HSE06 predicts that Mn at an interstitial site in diamond-cubic germanium (ground-state structure at each charge state q) has a relaxation volume of the defect with charge +1, electron chemical potential at the VBM of 12.4 Å^3, a defect relaxation volume in charge state +1 at E_F = E_CBM of 20.5 Å^3, a rate of change of the formation energy with equibiaxial tensile strain in (001), charge +1, Fermi level at the top of the valence band of -73 meV/%, a dE_f/dε for uniaxial stress ∥ [110] (ε > 0 in tension, q = +1, E_F = E_VBM, min. over orientations) of -42 meV/% and a maximum strain derivative of the defect formation energy over orientations, uniaxial tension along [110], charge state +1, Fermi level at the VBM of -29 meV/%.

HSE06 gives interstitial H in 4H-SiC [P63mc] (in its lowest form at each charge) (remark: not checked against measurements) a relaxation volume of the defect with charge -1, electron chemical potential at the VBM of 2.6 Å^3, a defect relaxation volume in charge state -1 at E_F = E_CBM of 2.3 Å^3, a rate of change of the formation energy with equibiaxial tensile strain in (001), charge -1, Fermi level at the top of the valence band of -30 meV/% and a slope of defect formation energy vs. tensile strain, uniaxial stress along [100], charge -1, Fermi level at the valence band edge of -12 meV/%.

DD-r2SCAN gives a native O interstitial complexed with H at an interstitial site in hexagonal lanthana [P-3m1] (ground-state structure at each charge state q) (remark: not checked against measurements) a relaxation volume of the defect with charge -1, electron chemical potential at the VBM of 25.0 Å^3, a defect relaxation volume in charge state -1 at E_F = E_CBM of 24.5 Å^3, a rate of change of the formation energy with equibiaxial tensile strain in (001), charge -1, Fermi level at the top of the valence band of -118 meV/%, a dE_f/dε for uniaxial stress ∥ [100] (ε > 0 in tension, q = -1, E_F = E_VBM, min. over orientations) of -52 meV/% and a maximum strain derivative of the defect formation energy over orientations, uniaxial tension along [100], charge state -1, Fermi level at the VBM of 37 meV/%.

r2SCAN gives Cl diffusing interstitially in AlIr [Pm-3m] (at the highest-energy saddle point for 3D diffusion, Cl coordinated by 4 Al and 2 Ir) (remark: the real crystal is probably full of vacancies, unlike this ideal one; rough, from a coarse k-mesh) an Ω_rel of 27.5 Å^3.

r2SCAN (VASP) predicts that In on Ru's site at the intrinsic stacking fault on (111) in Ru [Fm-3m] has a relaxation volume far from the fault of 6.7 Å^3.

r2SCAN gives Be at an interstitial site in beta-gallium(III) oxide [C2/m] (minimum-energy geometry along the jump path) (remark: not checked against measurements) a relaxation volume of the defect with charge +2, electron chemical potential at the VBM of 3.9 Å^3 and a defect relaxation volume in charge state +2 at E_F = E_CBM of 18.3 Å^3.

PBEsol gives Be at the Mo position in α-molybdenum disilicide [I4/mmm] (remark: not checked against measurements) an Ω_rel of -0.8 Å^3, a slope of the defect formation energy versus biaxial strain in the (001) plane (tensile positive) of -27 meV/% and a ∂E_form/∂ε for [100] uniaxial loading with free lateral relaxation, tensile strain positive of -10 meV/%.

HSE06 predicts that As at the Hf position in monoclinic hafnia (ground-state structure at each charge state q) (remark: not checked against measurements) has a relaxation volume of the defect with charge -1, electron chemical potential at the VBM of 6.2 Å^3, a defect relaxation volume in charge state -1 at E_F = E_CBM of 6.1 Å^3, a rate of change of the formation energy with equibiaxial tensile strain in (001), charge -1, Fermi level at the top of the valence band of -93 meV/% and a slope of defect formation energy vs. tensile strain, uniaxial stress along [100], charge -1, Fermi level at the valence band edge of -91 meV/%.